Computed values

compound  symmetry  system  theory  remark  defect formation enthalpy ΔHf [eV]
dinickel boride (Ni2B)  Fm-3m  neutral point defect V_Ni, 24-site supercell, μ_B at the B-rich limit  r2SCAN  -  1.27
Al3As4In3Sb2  C222  neutral point defect V_Sb, 24 atoms per supercell, pure elements as reference  PBEsol  -  2.44
Sc6N5  C2/m  neutral N vacancy (site 1 of 3), 33-atom cell, Sc-rich  MACE-MPA-0 (machine-learned potential)  -  0.29
Zr5RuSb3  P63/mcm  neutral Sb vacancy, 36-atom cell, from the pure elements  HSE06  doubtful: it includes the strain energy of another functional's geometry  3.38
Li2TlGaSe4  I-4  neutral Ga-on-Tl antisite, 64-atom cell, from the pure elements  MS1  doubtful: it includes the strain energy of another functional's geometry  -1.10
La2RhGe  Amm2  neutral B interstitial, 24-atom cell, from the pure elements  PBEsol  -  0.12
Mg3Cd3S4Te2  P3m1  neutral Cd vacancy (next to 3 S and 1 Te), 48-atom cell, from the pure elements  MACE-MPA-0 (machine-learned potential)  -  2.12
ordered CdS0.25Se0.75  Pm  neutral point defect S_i, 32 atoms per supercell, pure elements as reference  LDA  doubtful: it includes the strain energy of another functional's geometry  1.03
ordered Hf0.4Zr0.6N  I4/mmm  neutral point defect V_N (next to 1 Hf and 5 Zr), 50 atoms per supercell, pure elements as reference  HSE06  doubtful: it includes the strain energy of another functional's geometry  3.20
CdPb2S3  P-3m1  neutral point defect Cd_Pb, 24 atoms per supercell, pure elements as reference  vdW-DF-cx  doubtful: it includes the strain energy of another functional's geometry  0.32
As3S2TeY6  C2/m  neutral point defect V_Y (next to 3 As, 1 S and 2 Te), 36 atoms per supercell, pure elements as reference  PBEsol  doubtful: it relaxed to a cell whose proportions differ from the given one's by over 8%  2.63
HfN4Ti4  I4/m  neutral point defect Ti_i, 36 atoms per supercell, pure elements as reference  r2SCAN+SOC  doubtful: it includes the strain energy of another functional's geometry  6.92
BaCl5Gd  C2/c  neutral point defect Gd_i, 28 atoms per supercell, pure elements as reference  PBEsol  -  1.19
Al2Ga3In2Sb7  Imm2  neutral point defect In_Al (site 2 of 2), 28 atoms per supercell, pure elements as reference  PBEsol  -  0.12
LuPdSn  P31m  neutral point defect Lu_i, 27 atoms per supercell, pure elements as reference  r2SCAN+SOC  doubtful: it includes the strain energy of another functional's geometry  4.17
AgAl6  I4/mmm  neutral point defect V_Al (site 3 of 3), 35-site supercell, μ_Ag at the Ag-rich limit  LAK  doubtful: it includes the strain energy of another functional's geometry  0.61
Ga4N3P  I-42m  neutral N vacancy (site 1 of 2), 32-atom cell, from the pure elements  PBEsol  -  2.95
ordered Ba0.75Sr0.25Mg2  P3m1  neutral point defect Sr_Ba (next to 3 Ba, 12 Mg and 1 Sr), 36 atoms per supercell, pure elements as reference  PBEsol  -  0.00
CdF6GaIn  P312  neutral point defect V_F, 27 atoms per supercell, pure elements as reference  PBEsol  doubtful  4.80
Pt2Cu3  P42/m  neutral Pt vacancy, 40-atom cell, Cu-rich  r2SCAN  -  0.96
Al7As3P2Sb2  R3m  neutral point defect V_Al (site 4 of 7), 56 atoms per supercell, pure elements as reference  HSE06  doubtful: it includes the strain energy of another functional's geometry  4.52
As2NiRb2  Cmcm  neutral point defect Ni_As, 30 atoms per supercell, pure elements as reference  r2SCAN  -  3.51
CCrFe2Sn  P4/mmm  neutral point defect Fe_Cr, 30 atoms per supercell, pure elements as reference  mBEEF  doubtful: it includes the strain energy of another functional's geometry  0.03
P2Pd5Sr2  P4/mmm  neutral point defect V_P, 36 atoms per supercell, pure elements as reference  PBEsol  -  2.06
AlNiSn  F-43m  neutral point defect V_Sn, 24 atoms per supercell, pure elements as reference  PBEsol  -  2.95
Ni11SiY  C2/m  neutral point defect Si_Ni (next to 12 Ni, 1 Si and 1 Y), 26 atoms per supercell, pure elements as reference  PET-OMat-S (machine-learned potential)  -  -1.38
OSc6  P-31m  neutral point defect V_O, 28-site supercell, μ_Sc at the Sc-rich limit  r2SCAN  -  0.01
La4Mg3  Cmmm  neutral point defect V_La (14-fold site), 28-site supercell, μ_Mg at the Mg-rich limit  PBEsol  -  0.98
ordered LaNi2In0.5Ga1.5  P-4m2  neutral point defect Ga_Ni (site 2 of 3), 30 atoms per supercell, pure elements as reference  LDA  doubtful: it includes the strain energy of another functional's geometry  -0.20
AlB4Cr2V  Pmmm  neutral point defect O_i, 32 atoms per supercell, pure elements as reference  r2SCAN  -  -1.53
AlCu4Sc  F-43m  neutral point defect Cu_Sc, 24 atoms per supercell, pure elements as reference  r2SCAN  -  2.10
N2NbY  Pnma  neutral point defect V_Nb, 32 atoms per supercell, pure elements as reference  r2SCAN  -  3.21